Simulation summary

[rev-vdW-DF2] single Mg_Al defect in the first atomic layer of RhAl(110) (Al/Rh termination): height of Mg above the clean surface's top atoms = 0.27 Å, displacement of Mg from the lattice site = 0.27 Å, distance from Mg to the nearest Rh = 2.70 Å, distance from Mg to the nearest Al = 3.01 Å, Bader charge of Mg = 1.42 e, largest displacement of a host atom = 0.08 Å
[rev-vdW-DF2] single Mg_Si defect 1.9 Å beneath the Si-terminated TaSi2(10-12) surface: height of Mg above the clean surface's top atoms = -1.97 Å, displacement of Mg from the lattice site = 0.09 Å, distance from Mg to the nearest Si = 2.60 Å, distance from Mg to the nearest Ta = 2.69 Å, Bader charge of Mg = 1.45 e, largest displacement of a host atom = 0.16 Å
[rev-vdW-DF2] single Mg-for-Sc substitution 2.6 Å under the mixed Al–Sc termination of Al3Sc(111): height of Mg above the clean surface's top atoms = -2.39 Å, displacement of Mg from the lattice site = 0.20 Å, distance from Mg to the nearest Al = 2.89 Å, Bader charge of Mg = 1.46 e, largest displacement of a host atom = 0.07 Å
[rev-vdW-DF2] single Mg_Al defect 5.4 Å beneath the Al-terminated Al3Ti(110) surface: height of Mg above the clean surface's top atoms = -5.33 Å, displacement of Mg from the lattice site = 0.03 Å, distance from Mg to the nearest Al = 2.75 Å, distance from Mg to the nearest Ti = 2.90 Å, Bader charge of Mg = 1.41 e, largest displacement of a host atom = 0.07 Å